DFT results

Q: What does DFT-r2SCAN give for Ir$_{2}$Ga$_{9}$ (P2$_{1}$/c)?
A: The total DOS at the Fermi energy calculated with SOC is 0.21 per eV per atom.

Task: estimate the DFT-r2SCAN result for V3PdPt12 (P4/mmm).
Answer: total DOS at the Fermi energy calculated with SOC 0.98 per eV per atom

Q: What does DFT-r2SCAN give for NiAu$_{2}$Zn (Fm$\bar{3}$m)?
A: The total DOS at the Fermi energy calculated with SOC is 0.45 per eV per atom.

Q: What does DFT-r2SCAN give for ZrSnS$_{2}$ (R$\bar{3}$m)?
A: The total DOS at the Fermi energy calculated with SOC is 0.50 per eV per atom.

Task: estimate the r2SCAN+rVV10 result for Ba$_{3}$IrPt (R$\bar{3}$m).
Answer: total DOS at the Fermi energy calculated with SOC 0.52 per eV per atom

Q: What does DFT-r2SCAN give for ScWSi (Pnma)?
A: The total DOS at the Fermi energy calculated with SOC is 0.42 per eV per atom and the cohesive energy per atom with spin-orbit coupling (SOC) is 5.98 eV per atom.

Task: estimate the DFT-r2SCAN result for MgGa$_{2}$Bi (P4/mmm).
Answer: total DOS at the Fermi energy calculated with SOC 0.33 per eV per atom

Q: What does DFT-r2SCAN give for SrMgAu (Pnma)?
A: The total DOS at the Fermi energy calculated with SOC is 0.60 per eV per atom.